Computed values

Within optB88-vdW, TiC2O6 [C222] is found to have a lowest optical-branch frequency at the BZ center (negative for an imaginary mode) of -115.3 cm-1.

Within Stillinger-Weber (force field), trigonal ordered Cd0.5Hg0.5Te [P3m1, trigonal] (pressurized to 4 GPa) is found to have a lowest optical-branch frequency at the BZ center (negative for an imaginary mode) of 45.37 cm-1.

Within DFT-PBE, a two-dimensional (2D) nanosheet of Br1 N1 Zn2 (biaxial in-plane strain ε = +2%) is found to have a lowest optical-branch frequency at the BZ center (negative for an imaginary mode) of 70.02 cm-1.

orthorhombic Ru3 W1 [Pmmm, orthorhombic] was studied in DFT (LDA), where its lowest optical-branch frequency at the BZ center (negative for an imaginary mode) equals 88.43 cm-1.

monoclinic Hf1 N6 Ti1 Zr4 [Pm, monoclinic] was studied in MACE-MPA-0 (machine-learned potential), where its lowest optical-branch frequency at the BZ center (negative for an imaginary mode) equals 100.4 cm-1.

trigonal ordered ZnSe0.5Te0.5 [P3m1, trigonal] (+2% biaxial strain parallel to (0001)) was studied in PBEsol+D3, where its lowest optical-branch frequency at the BZ center (negative for an imaginary mode) equals 38.91 cm-1.

hexagonal N1 Na1 Sn1 [P6_3mc, hexagonal] (ε_[0001] = -2%, uniaxial) was studied in DFT-PBEsol, where its lowest optical-branch frequency at the BZ center (negative for an imaginary mode) equals 41.85 cm-1, its average electronic part of the relative permittivity equals 8.373 and its orientationally averaged refractive index in the long-wavelength limit equals 2.894.

pyrite FeS2 was studied in BLYP, where its lowest optical-branch frequency at the BZ center (negative for an imaginary mode) equals 203.2 cm-1.

cubic Laves phase Au2Pb was studied in EAM (force field), where its lowest optical-branch frequency at the BZ center (negative for an imaginary mode) equals 45.71 cm-1.

tetragonal SiS2 [I-42d] (+1.6% biaxial strain in the (001) plane) was studied in PET-OMAD-S (machine-learned potential), where its lowest optical-branch frequency at the BZ center (negative for an imaginary mode) equals 108.8 cm-1.

A two-dimensional (2D) nanosheet of Se2 Ta1 was studied in DFT-PBE, where its lowest optical-branch frequency at the BZ center (negative for an imaginary mode) equals 131.9 cm-1.

wurtzite MgTe (+1.5% biaxial strain parallel to (0001)) was studied in optB88-vdW, where its lowest optical-branch frequency at the BZ center (negative for an imaginary mode) equals 48.08 cm-1.

Within PET-OMat-S (machine-learned potential), orthorhombic Ag3 Au1 [Cmmm, orthorhombic] is found to have a lowest optical-branch frequency at the BZ center (negative for an imaginary mode) of 62.30 cm-1.

Within DFT-r2SCAN, 2H-GaSb (-0.5% biaxial strain parallel to (0001)) is found to have a lowest optical-branch frequency at the BZ center (negative for an imaginary mode) of 42.48 cm-1.

rhombohedral Na1 O2 Y1 [R-3m, rhombohedral] was studied in DFT-PBE, where its lowest optical-branch frequency at the BZ center (negative for an imaginary mode) equals 122.2 cm-1, its average electronic part of the relative permittivity equals 3.576, its orientationally averaged refractive index in the long-wavelength limit equals 1.891 and its extraordinary minus ordinary refractive index equals -0.213.

Within DFT-r2SCAN, monoclinic Ge1 Hf1 O7 Y2 [Cm, monoclinic] is found to have a lowest optical-branch frequency at the BZ center (negative for an imaginary mode) of 99.59 cm-1.

Within PET-OMat-S (machine-learned potential), Mn2Ag4GaSi [R-3m] is found to have a lowest optical-branch frequency at the BZ center (negative for an imaginary mode) of 42.06 cm-1.

trigonal S3 Se1 Sn1 Ti1 [P3m1, trigonal] was studied in PET-OMat-S+D3(BJ) (machine-learned potential), where its lowest optical-branch frequency at the BZ center (negative for an imaginary mode) equals 32.05 cm-1.

Within DFT-PBE, a two-dimensional (2D) nanosheet of I3 In1 is found to have a lowest optical-branch frequency at the BZ center (negative for an imaginary mode) of 35.08 cm-1.

cubic In3 Lu1 [Pm-3m, cubic] was studied in MACE-MPA-0 (machine-learned potential), where its lowest optical-branch frequency at the BZ center (negative for an imaginary mode) equals 82.52 cm-1.

tetragonal Ba1 O6 Sr1 V2 [P4/mmm, tetragonal] was studied in PET-OMat-S (machine-learned potential), where its lowest optical-branch frequency at the BZ center (negative for an imaginary mode) equals -245.5 cm-1.

monoclinic Hf1 Pt1 S2 Se2 [Pm, monoclinic] (+3% shear, axes [010] and [100]) was studied in PBE+D3(BJ), where its lowest optical-branch frequency at the BZ center (negative for an imaginary mode) equals 74.60 cm-1.

Within DFT (LDA), a two-dimensional (2D) nanosheet of Al1 Cl3 (biaxial in-plane strain ε = +2%) is found to have a lowest optical-branch frequency at the BZ center (negative for an imaginary mode) of 107.4 cm-1.

hexagonal close-packed Al (-1% biaxial strain parallel to (0001)) was studied in DFT-PBEsol, where its lowest optical-branch frequency at the BZ center (negative for an imaginary mode) equals 133.7 cm-1.

Within rigid-ion Morse (force field), BaAl2ZrO6 [R32] (at 4 GPa) is found to have a lowest optical-branch frequency at the BZ center (negative for an imaginary mode) of -234.1 cm-1.

rhombohedral ordered Mg0.5Hg0.5Se [R3m, rhombohedral] was studied in DFT (LDA), where its lowest optical-branch frequency at the BZ center (negative for an imaginary mode) equals 31.47 cm-1.

Within PET-OMAD-S (machine-learned potential), trigonal Cd5 S5 Se1 Zn1 [P3m1, trigonal] is found to have a lowest optical-branch frequency at the BZ center (negative for an imaginary mode) of 24.33 cm-1.

tetragonal O5 Sb1 Ta1 [I4mm, tetragonal] was studied in DFT-PBEsol, where its lowest optical-branch frequency at the BZ center (negative for an imaginary mode) equals -149.7 cm-1.

GaBAs2 [R3m] (+2% biaxial strain in the (10-10) plane) was studied in DFT-PBEsol, where its lowest optical-branch frequency at the BZ center (negative for an imaginary mode) equals 81.11 cm-1.

Within PET-MAD-S 1.6 (machine-learned potential), rhombohedral Bi1 Li2 Nb1 O6 [R-3, rhombohedral] ((11-20)-plane biaxial strain: -3%, cell clamped out of plane) is found to have a lowest optical-branch frequency at the BZ center (negative for an imaginary mode) of 33.73 cm-1.

trigonal Ge6 Pb1 Sn1 [P3m1, trigonal] was studied in SevenNet-0 (machine-learned potential), where its lowest optical-branch frequency at the BZ center (negative for an imaginary mode) equals 22.13 cm-1.

Within MACE-MPA-0 (machine-learned potential), monoclinic Cr2 Cu1 S2 Te2 [Cm, monoclinic] is found to have a lowest optical-branch frequency at the BZ center (negative for an imaginary mode) of 66.88 cm-1.